Simulation summary

crystal & symmetry & system & functional & remark & result \\
\hline
ZnLi$_{2}$Si & P6$_{3}$/mmc & after r2SCAN structural relaxation & LAK & - & ballistic conductance per area (across the (0001) plane) 0.0650 ×10¹⁵ S/m²; ballistic conductance per area (across the (10-10) plane) 0.180 ×10¹⁵ S/m²; ballistic conductance per area (across the (11-20) plane) 0.179 ×10¹⁵ S/m²; ballistic conductance per area (across the (10-11) plane) 0.168 ×10¹⁵ S/m² \\
AuCu3-type In$_{3}$Sc & - & after r2SCAN structural relaxation & LAK & - & ballistic conductance per area (across the (001) plane) 0.631 ×10¹⁵ S/m²; ballistic conductance per area (across the (110) plane) 0.625 ×10¹⁵ S/m²; ballistic conductance per area (across the (111) plane) 0.613 ×10¹⁵ S/m² \\
NiLa & Cmcm & geometry optimized at the r²SCAN level, axis convention a < c < b & DFT (PBEsol) & - & ballistic conductance per area (across the (001) plane) 0.754 ×10¹⁵ S/m²; ballistic conductance per area (across the (100) plane) 0.610 ×10¹⁵ S/m²; ballistic conductance per area (across the (010) plane) 0.444 ×10¹⁵ S/m²; ballistic conductance per area (across the (110) plane) 0.599 ×10¹⁵ S/m²; ballistic conductance per area (across the (101) plane) 0.705 ×10¹⁵ S/m²; ballistic conductance per area (across the (011) plane) 0.719 ×10¹⁵ S/m² \\
Rh$_{7}$B$_{3}$ & P6$_{3}$mc & after r2SCAN structural relaxation & LAK & - & ballistic conductance per area (across the (0001) plane) 0.459 ×10¹⁵ S/m²; ballistic conductance per area (across the (10-10) plane) 0.521 ×10¹⁵ S/m²; ballistic conductance per area (across the (11-20) plane) 0.518 ×10¹⁵ S/m²; ballistic conductance per area (across the (10-11) plane) 0.509 ×10¹⁵ S/m² \\
MAX-phase V$_{2}$GeC & - & after r2SCAN structural relaxation & DFT (PBEsol) & - & ballistic conductance per area (across the (0001) plane) 0.700 ×10¹⁵ S/m²; ballistic conductance per area (across the (10-10) plane) 0.736 ×10¹⁵ S/m²; ballistic conductance per area (across the (11-20) plane) 0.734 ×10¹⁵ S/m²; ballistic conductance per area (across the (10-11) plane) 0.734 ×10¹⁵ S/m² \\
CaPdSn & Pnma & r2SCAN structure, axes b < a < c & HSE06 hybrid DFT & - & ballistic conductance per area (across the (001) plane) 0.383 ×10¹⁵ S/m²; ballistic conductance per area (across the (100) plane) 0.277 ×10¹⁵ S/m²; ballistic conductance per area (across the (010) plane) 0.390 ×10¹⁵ S/m²; ballistic conductance per area (across the (110) plane) 0.362 ×10¹⁵ S/m²; ballistic conductance per area (across the (101) plane) 0.359 ×10¹⁵ S/m²; ballistic conductance per area (across the (011) plane) 0.408 ×10¹⁵ S/m² \\
RhNb & Pmma & - & r2SCAN + spin-orbit coupling & not checked against measurements; the lattice has imaginary phonons at 295 K in one or more functionals & ballistic conductance per area (across the (111) plane) 1.02 ×10¹⁵ S/m²; ballistic conductance per area (mean over all planes) 0.913 ×10¹⁵ S/m² \\
dhcp lanthanum & P6$_{3}$/mmc & after r2SCAN structural relaxation & r2SCAN + spin-orbit coupling & the structure isn't fully relaxed; the lattice has imaginary phonons at 295 K in one or more functionals & ballistic conductance per area (across the (0001) plane) 0.601 ×10¹⁵ S/m²; ballistic conductance per area (across the (10-10) plane) 0.549 ×10¹⁵ S/m²; ballistic conductance per area (across the (11-20) plane) 0.551 ×10¹⁵ S/m²; ballistic conductance per area (across the (10-11) plane) 0.561 ×10¹⁵ S/m² \\
GaNi$_{2}$Lu$_{6}$ & Immm & structure optimized with r2SCAN, axes chosen so that c > b > a & r2SCAN meta-GGA & - & ballistic conductance per area (across the (001) plane) 0.185 ×10¹⁵ S/m²; ballistic conductance per area (across the (100) plane) 0.274 ×10¹⁵ S/m²; ballistic conductance per area (across the (010) plane) 0.213 ×10¹⁵ S/m²; ballistic conductance per area (across the (110) plane) 0.247 ×10¹⁵ S/m²; ballistic conductance per area (across the (101) plane) 0.240 ×10¹⁵ S/m²; ballistic conductance per area (across the (011) plane) 0.203 ×10¹⁵ S/m² \\
Zn$_{2}$CaSi$_{2}$ & I4/mmm & after r2SCAN structural relaxation & r2SCAN meta-GGA & - & ballistic conductance per area (across the (001) plane) 0.233 ×10¹⁵ S/m²; ballistic conductance per area (across the (100) plane) 0.305 ×10¹⁵ S/m²; ballistic conductance per area (across the (110) plane) 0.295 ×10¹⁵ S/m²; ballistic conductance per area (across the (101) plane) 0.301 ×10¹⁵ S/m²; ballistic conductance per area (across the (111) plane) 0.294 ×10¹⁵ S/m² \\
Zr2CuSi4 & Cmcm & r2SCAN structure, axes c < a < b & r2SCAN meta-GGA & - & ballistic conductance per area (across the (111) plane) 0.337 ×10¹⁵ S/m² \\
Au$_{2}$LaSi$_{2}$ & I4/mmm & after r2SCAN structural relaxation & r2SCAN + spin-orbit coupling & - & ballistic conductance per area (across the (001) plane) 0.427 ×10¹⁵ S/m²; ballistic conductance per area (across the (100) plane) 0.419 ×10¹⁵ S/m²; ballistic conductance per area (across the (110) plane) 0.410 ×10¹⁵ S/m²; ballistic conductance per area (across the (101) plane) 0.425 ×10¹⁵ S/m²; ballistic conductance per area (across the (111) plane) 0.417 ×10¹⁵ S/m² \\
PtBaAs$_{2}$ & Cmcm & structure optimized with r2SCAN, axes chosen so that b > a > c & r2SCAN + spin-orbit coupling & - & ballistic conductance per area (across the (111) plane) 0.368 ×10¹⁵ S/m² \\
Hf5Rh2In4 & Pbam & r2SCAN structure, axes c < a < b & HSE06 hybrid DFT & - & ballistic conductance per area (across the (001) plane) 0.358 ×10¹⁵ S/m²; ballistic conductance per area (across the (100) plane) 0.114 ×10¹⁵ S/m²; ballistic conductance per area (across the (010) plane) 0.0684 ×10¹⁵ S/m²; ballistic conductance per area (across the (110) plane) 0.108 ×10¹⁵ S/m²; ballistic conductance per area (across the (101) plane) 0.332 ×10¹⁵ S/m²; ballistic conductance per area (across the (011) plane) 0.352 ×10¹⁵ S/m² \\
Heusler Ga$_{2}$IrLi & - & - & TASK & not checked against measurements & ballistic conductance per area (across the (001) plane) 0.896 ×10¹⁵ S/m²; ballistic conductance per area (across the (110) plane) 0.880 ×10¹⁵ S/m²; ballistic conductance per area (across the (111) plane) 0.888 ×10¹⁵ S/m²; ballistic conductance per area (mean over all planes) 0.890 ×10¹⁵ S/m² \\
θ-Ga$_{2}$Cu & - & - & TASK & not checked against measurements & ballistic conductance per area (across the (001) plane) 0.576 ×10¹⁵ S/m²; ballistic conductance per area (across the (100) plane) 0.764 ×10¹⁵ S/m²; ballistic conductance per area (across the (110) plane) 0.794 ×10¹⁵ S/m²; ballistic conductance per area (across the (101) plane) 0.732 ×10¹⁵ S/m²; ballistic conductance per area (across the (111) plane) 0.783 ×10¹⁵ S/m²; ballistic conductance per area (mean over all planes) 0.724 ×10¹⁵ S/m² \\
Sc4Ir7Si6 & Im-3m & r2SCAN structure & r2SCAN meta-GGA & - & ballistic conductance per area (across the (001) plane) 0.296 ×10¹⁵ S/m²; ballistic conductance per area (across the (110) plane) 0.312 ×10¹⁵ S/m²; ballistic conductance per area (across the (111) plane) 0.316 ×10¹⁵ S/m² \\
AlTa$_{4}$C$_{3}$ MAX phase & - & after r2SCAN structural relaxation & r2SCAN meta-GGA & - & ballistic conductance per area (across the (0001) plane) 0.364 ×10¹⁵ S/m²; ballistic conductance per area (across the (10-10) plane) 0.452 ×10¹⁵ S/m²; ballistic conductance per area (across the (11-20) plane) 0.459 ×10¹⁵ S/m²; ballistic conductance per area (across the (10-11) plane) 0.452 ×10¹⁵ S/m² \\
Mo$_{3}$B$_{2}$ & P4/mbm & - & HSE06 hybrid DFT & not checked against measurements & ballistic conductance per area (across the (001) plane) 0.809 ×10¹⁵ S/m²; ballistic conductance per area (across the (100) plane) 0.895 ×10¹⁵ S/m²; ballistic conductance per area (across the (110) plane) 0.862 ×10¹⁵ S/m²; ballistic conductance per area (across the (101) plane) 0.803 ×10¹⁵ S/m²; ballistic conductance per area (across the (111) plane) 0.810 ×10¹⁵ S/m²; ballistic conductance per area (mean over all planes) 0.849 ×10¹⁵ S/m² \\
gallium (Ga) & Cmce & geometry optimized at the r²SCAN level, axis convention a < c < b & LAK & - & ballistic conductance per area (across the (001) plane) 0.311 ×10¹⁵ S/m²; ballistic conductance per area (across the (100) plane) 0.504 ×10¹⁵ S/m²; ballistic conductance per area (across the (010) plane) 0.156 ×10¹⁵ S/m²; ballistic conductance per area (across the (110) plane) 0.451 ×10¹⁵ S/m²; ballistic conductance per area (across the (101) plane) 0.426 ×10¹⁵ S/m²; ballistic conductance per area (across the (011) plane) 0.276 ×10¹⁵ S/m² \\
Cd$_{3}$Y & Fm$\bar{3}$m & after r2SCAN structural relaxation & DFT (PBEsol) & - & ballistic conductance per area (across the (001) plane) 0.460 ×10¹⁵ S/m²; ballistic conductance per area (across the (110) plane) 0.488 ×10¹⁵ S/m²; ballistic conductance per area (across the (111) plane) 0.519 ×10¹⁵ S/m² \\
BaCu4As2 & R-3m & r2SCAN structure & DFT (PBEsol) & - & ballistic conductance per area (across the (0001) plane) 0.237 ×10¹⁵ S/m²; ballistic conductance per area (across the (10-10) plane) 0.321 ×10¹⁵ S/m²; ballistic conductance per area (across the (11-20) plane) 0.320 ×10¹⁵ S/m²; ballistic conductance per area (across the (10-11) plane) 0.324 ×10¹⁵ S/m² \\
AgPt$_{5}$Si & P4/mmm & after r2SCAN structural relaxation & r2SCAN + spin-orbit coupling & - & ballistic conductance per area (across the (001) plane) 0.542 ×10¹⁵ S/m²; ballistic conductance per area (across the (100) plane) 0.691 ×10¹⁵ S/m²; ballistic conductance per area (across the (110) plane) 0.684 ×10¹⁵ S/m²; ballistic conductance per area (across the (101) plane) 0.687 ×10¹⁵ S/m²; ballistic conductance per area (across the (111) plane) 0.668 ×10¹⁵ S/m² \\
L12 AgPt$_{3}$ & - & - & RPBE & not checked against measurements & ballistic conductance per area (across the (001) plane) 1.05 ×10¹⁵ S/m²; ballistic conductance per area (across the (110) plane) 1.05 ×10¹⁵ S/m²; ballistic conductance per area (across the (111) plane) 1.02 ×10¹⁵ S/m²; ballistic conductance per area (mean over all planes) 1.06 ×10¹⁵ S/m² \\
SrNi5P3 & Cmcm & r2SCAN structure, axes a < c < b & r2SCAN meta-GGA & - & ballistic conductance per area (across the (001) plane) 0.308 ×10¹⁵ S/m²; ballistic conductance per area (across the (100) plane) 0.425 ×10¹⁵ S/m²; ballistic conductance per area (across the (010) plane) 0.285 ×10¹⁵ S/m²; ballistic conductance per area (across the (110) plane) 0.419 ×10¹⁵ S/m²; ballistic conductance per area (across the (101) plane) 0.429 ×10¹⁵ S/m²; ballistic conductance per area (across the (011) plane) 0.315 ×10¹⁵ S/m² \\
YAg2In & Fm-3m & r2SCAN structure & r2SCAN + spin-orbit coupling & - & ballistic conductance per area (across the (001) plane) 0.438 ×10¹⁵ S/m²; ballistic conductance per area (across the (110) plane) 0.438 ×10¹⁵ S/m²; ballistic conductance per area (across the (111) plane) 0.468 ×10¹⁵ S/m² \\
Sc$_{3}$As$_{2}$ & Pnma & crystal structure from r2SCAN, cell edges b, a, c in order of increasing length & HSE06 hybrid DFT & - & ballistic conductance per area (across the (111) plane) 0.308 ×10¹⁵ S/m² \\
HfCd & P4/nmm & r2SCAN structure & r2SCAN + spin-orbit coupling & - & ballistic conductance per area (across the (001) plane) 0.387 ×10¹⁵ S/m²; ballistic conductance per area (across the (100) plane) 0.465 ×10¹⁵ S/m²; ballistic conductance per area (across the (110) plane) 0.509 ×10¹⁵ S/m²; ballistic conductance per area (across the (101) plane) 0.469 ×10¹⁵ S/m²; ballistic conductance per area (across the (111) plane) 0.514 ×10¹⁵ S/m² \\
AuGa2 & Fm-3m & r2SCAN structure & r2SCAN meta-GGA & - & ballistic conductance per area (across the (001) plane) 0.695 ×10¹⁵ S/m²; ballistic conductance per area (across the (110) plane) 0.707 ×10¹⁵ S/m²; ballistic conductance per area (across the (111) plane) 0.733 ×10¹⁵ S/m² \\
Ga$_{4}$NiLu & Cmcm & geometry optimized at the r²SCAN level, axis convention a < c < b & r2SCAN + spin-orbit coupling & - & ballistic conductance per area (across the (111) plane) 0.539 ×10¹⁵ S/m² \\
PbPdLa & P$\bar{6}$2m & after r2SCAN structural relaxation & DFT (PBEsol) & - & ballistic conductance per area (across the (0001) plane) 0.243 ×10¹⁵ S/m²; ballistic conductance per area (across the (10-10) plane) 0.141 ×10¹⁵ S/m²; ballistic conductance per area (across the (11-20) plane) 0.142 ×10¹⁵ S/m²; ballistic conductance per area (across the (10-11) plane) 0.234 ×10¹⁵ S/m² \\
In$_{2}$RhBa & Cmcm & geometry optimized at the r²SCAN level, axis convention a < c < b & r2SCAN + spin-orbit coupling & - & ballistic conductance per area (across the (001) plane) 0.350 ×10¹⁵ S/m²; ballistic conductance per area (across the (100) plane) 0.422 ×10¹⁵ S/m²; ballistic conductance per area (across the (010) plane) 0.246 ×10¹⁵ S/m²; ballistic conductance per area (across the (110) plane) 0.408 ×10¹⁵ S/m²; ballistic conductance per area (across the (101) plane) 0.401 ×10¹⁵ S/m²; ballistic conductance per area (across the (011) plane) 0.343 ×10¹⁵ S/m² \\